Simulation summary

| compound | symmetry | theory | result |
|---|---|---|---|
| C$_{12}$H$_{13}$N$_{5}$O$_{2}$ | No. 2 | r²SCAN+rVV10 | 2p-projected electron count per C site in the occupied bands 2.6; C 2p-band center vs. VBM (occupied states) -5.43 eV; 1s-projected electron count per H site in the occupied bands 0.6; H 1s-band center vs. VBM (occupied states) -6.02 eV; 2p-projected electron count per O site in the occupied bands 4.3; O 2p-band center vs. VBM (occupied states) -4.55 eV |
| MnPbTl$_{2}$Cl$_{6}$ | No. 2 | r²SCAN+U+rVV10 | 6s-projected electron count per Tl site in the occupied bands 2.0; Tl 6s-band center vs. VBM (occupied states) -3.47 eV; 6p-projected electron count per Tl site in the occupied bands 0.7; 6s-projected electron count per Pb site in the occupied bands 2.0; Pb 6s-band center vs. VBM (occupied states) -6.23 eV; 6p-projected electron count per Pb site in the occupied bands 1.3 |
| C$_{15}$H$_{12}$BrFN$_{2}$O$_{4}$ | No. 1 | r²SCAN+rVV10 | 2p-projected electron count per C site in the occupied bands 2.8; C 2p-band center vs. VBM (occupied states) -4.37 eV; 1s-projected electron count per H site in the occupied bands 0.7; H 1s-band center vs. VBM (occupied states) -5.30 eV; 2p-projected electron count per O site in the occupied bands 4.3; O 2p-band center vs. VBM (occupied states) -3.58 eV |
| MnCuCs$_{2}$I$_{6}$ | No. 139 | r²SCAN+U+rVV10 | 5p-projected electron count per I site in the occupied bands 5.5; I 5p-band center vs. VBM (occupied states) -1.76 eV |
| K5AgO2Cl2 | Cmmm | r²SCAN+rVV10 | 3p-projected electron count per K site in the occupied bands 6.0; K 3p-band center vs. VBM (occupied states) -13.63 eV; 4d-projected electron count per Ag site in the occupied bands 9.6; Ag 4d-band center vs. VBM (occupied states) -3.38 eV; 2p-projected electron count per O site in the occupied bands 5.3; O 2p-band center vs. VBM (occupied states) -1.24 eV |
| CuCa$_{2}$TeO$_{6}$ | No. 14 | r²SCAN+U | 3d-projected electron count per Cu site in the occupied bands 9.2; Cu 3d-band center vs. VBM (occupied states) -3.46 eV; 5s-projected electron count per Te site in the occupied bands 0.7; Te 5s-band center vs. VBM (occupied states) -9.39 eV; 5p-projected electron count per Te site in the occupied bands 1.2; Te 5p-band center vs. VBM (occupied states) -5.40 eV |
| TiCe$_{2}$Ca$_{3}$P$_{6}$ | No. 12 | r²SCAN | 5d-projected electron count per Ce site in the occupied bands 2.4; 4f-projected electron count per Ce site in the occupied bands 1.0; Ce 4f-band center vs. VBM (occupied states) -0.70 eV; 3d-projected electron count per Ti site in the occupied bands 2.6; Ti 3d-band center vs. VBM (occupied states) -1.95 eV; 3p-projected electron count per P site in the occupied bands 4.1 |
| LaYNiIr | Amm2 | r²SCAN | 3d-projected electron count per Ni site in the occupied bands 8.9; barycentre of the filled part of the Ni 3d band referenced to the Fermi energy -1.73 eV; 5d-projected electron count per Ir site in the occupied bands 8.2; barycentre of the filled part of the Ir 5d band referenced to the Fermi energy -2.54 eV |
| SnIn$_{2}$BiTe$_{4}$ | No. 10 | r²SCAN+rVV10 | 6s-projected electron count per Bi site in the occupied bands 2.0; barycentre of the filled part of the Bi 6s band referenced to the Fermi energy -11.22 eV; 6p-projected electron count per Bi site in the occupied bands 2.7; barycentre of the filled part of the Bi 6p band referenced to the Fermi energy -3.66 eV; 5s-projected electron count per In site in the occupied bands 1.6; barycentre of the filled part of the In 5s band referenced to the Fermi energy -4.28 eV |
| LaTlLi$_{2}$O$_{4}$ | No. 121 | r²SCAN | 6s-projected electron count per Tl site in the occupied bands 0.8; Tl 6s-band center vs. VBM (occupied states) -4.79 eV; 6p-projected electron count per Tl site in the occupied bands 0.8; Tl 6p-band center vs. VBM (occupied states) -2.09 eV; 5d-projected electron count per La site in the occupied bands 1.3; La 5d-band center vs. VBM (occupied states) -1.84 eV |
| TlP$_{2}$ | No. 14 | r²SCAN+rVV10 | 6s-projected electron count per Tl site in the occupied bands 1.7; Tl 6s-band center vs. VBM (occupied states) -5.28 eV; 6p-projected electron count per Tl site in the occupied bands 1.3; Tl 6p-band center vs. VBM (occupied states) -3.49 eV; 3p-projected electron count per P site in the occupied bands 3.4; P 3p-band center vs. VBM (occupied states) -4.33 eV |
| WNbSi | No. 62 | r²SCAN | 4d-projected electron count per Nb site in the occupied bands 4.3; barycentre of the filled part of the Nb 4d band referenced to the Fermi energy -2.92 eV; 5d-projected electron count per W site in the occupied bands 5.1; barycentre of the filled part of the W 5d band referenced to the Fermi energy -3.27 eV; 3p-projected electron count per Si site in the occupied bands 2.8; barycentre of the filled part of the Si 3p band referenced to the Fermi energy -4.36 eV |
| Al$_{3}$Pd$_{2}$RhHf$_{3}$ | No. 189 | r²SCAN | 5d-projected electron count per Hf site in the occupied bands 2.9; barycentre of the filled part of the Hf 5d band referenced to the Fermi energy -2.32 eV; 4d-projected electron count per Rh site in the occupied bands 8.4; barycentre of the filled part of the Rh 4d band referenced to the Fermi energy -3.22 eV; 4d-projected electron count per Pd site in the occupied bands 9.2; barycentre of the filled part of the Pd 4d band referenced to the Fermi energy -4.14 eV |
| Ga$_{8}$Co$_{2}$Pr | No. 55 | r²SCAN | 4p-projected electron count per Ga site in the occupied bands 2.1; barycentre of the filled part of the Ga 4p band referenced to the Fermi energy -4.33 eV |
| Pb6LaO7Cl | C2/m | r²SCAN+rVV10 | 4f-projected electron count per La site in the occupied bands 0.2; La 4f-band center vs. VBM (occupied states) -1.60 eV; 2p-projected electron count per O site in the occupied bands 4.9; O 2p-band center vs. VBM (occupied states) -2.14 eV; 3p-projected electron count per Cl site in the occupied bands 5.5; Cl 3p-band center vs. VBM (occupied states) -2.23 eV |
| Pt$_{2}$MoTi | No. 123 | r²SCAN | 3d-projected electron count per Ti site in the occupied bands 2.8; barycentre of the filled part of the Ti 3d band referenced to the Fermi energy -2.14 eV; 4d-projected electron count per Mo site in the occupied bands 5.3; barycentre of the filled part of the Mo 4d band referenced to the Fermi energy -2.45 eV; 5d-projected electron count per Pt site in the occupied bands 8.8; barycentre of the filled part of the Pt 5d band referenced to the Fermi energy -4.28 eV |
| Au$_{4}$Pd$_{3}$Ti | No. 71 | r²SCAN | 3d-projected electron count per Ti site in the occupied bands 2.7; barycentre of the filled part of the Ti 3d band referenced to the Fermi energy -2.70 eV; 4d-projected electron count per Pd site in the occupied bands 9.3; barycentre of the filled part of the Pd 4d band referenced to the Fermi energy -2.98 eV; 5d-projected electron count per Au site in the occupied bands 9.7; barycentre of the filled part of the Au 5d band referenced to the Fermi energy -4.42 eV |
| Co$_{2}$ScSb | No. 225 | r²SCAN | 5p-projected electron count per Sb site in the occupied bands 3.8; barycentre of the filled part of the Sb 5p band referenced to the Fermi energy -4.75 eV |
| Al$_{2}$Ir$_{2}$Co$_{2}$FeTi | No. 115 | r²SCAN | 3d-projected electron count per Ti site in the occupied bands 2.9; barycentre of the filled part of the Ti 3d band referenced to the Fermi energy -3.04 eV; 3d-projected electron count per Fe site in the occupied bands 6.5; barycentre of the filled part of the Fe 3d band referenced to the Fermi energy -3.89 eV; 3d-projected electron count per Co site in the occupied bands 7.9; barycentre of the filled part of the Co 3d band referenced to the Fermi energy -2.40 eV |
| Ni$_{4}$ZrHf | No. 216 | r²SCAN | 5d-projected electron count per Hf site in the occupied bands 3.1; barycentre of the filled part of the Hf 5d band referenced to the Fermi energy -2.80 eV; 4d-projected electron count per Zr site in the occupied bands 3.2; barycentre of the filled part of the Zr 4d band referenced to the Fermi energy -2.82 eV; 3d-projected electron count per Ni site in the occupied bands 8.8; barycentre of the filled part of the Ni 3d band referenced to the Fermi energy -2.36 eV |
| Li5La5Si4N12 | P-4b2 | r²SCAN | 5d-projected electron count per La site in the occupied bands 1.4; La 5d-band center vs. VBM (occupied states) -1.93 eV; 4f-projected electron count per La site in the occupied bands 0.2; La 4f-band center vs. VBM (occupied states) -1.15 eV; 3p-projected electron count per Si site in the occupied bands 1.1; Si 3p-band center vs. VBM (occupied states) -3.89 eV |
| Pd2ZnAl8 | C2/m | r²SCAN | 4d-projected electron count per Pd site in the occupied bands 9.3; barycentre of the filled part of the Pd 4d band referenced to the Fermi energy -4.77 eV; 3d-projected electron count per Zn site in the occupied bands 9.9; barycentre of the filled part of the Zn 3d band referenced to the Fermi energy -8.17 eV; 3p-projected electron count per Al site in the occupied bands 2.2; barycentre of the filled part of the Al 3p band referenced to the Fermi energy -4.40 eV |
| PuKGeO$_{5}$ | No. 15 | r²SCAN+U | 4s-projected electron count per Ge site in the occupied bands 0.6; Ge 4s-band center vs. VBM (occupied states) -7.03 eV; 4p-projected electron count per Ge site in the occupied bands 0.9; Ge 4p-band center vs. VBM (occupied states) -3.96 eV; 2p-projected electron count per O site in the occupied bands 4.8; O 2p-band center vs. VBM (occupied states) -2.32 eV |
| AgCs$_{2}$HCl$_{6}$ | No. 136 | r²SCAN+rVV10 | 5p-projected electron count per Cs site in the occupied bands 6.0; Cs 5p-band center vs. VBM (occupied states) -6.11 eV; 4d-projected electron count per Ag site in the occupied bands 9.3; Ag 4d-band center vs. VBM (occupied states) -4.13 eV; 1s-projected electron count per H site in the occupied bands 0.5; H 1s-band center vs. VBM (occupied states) -4.65 eV |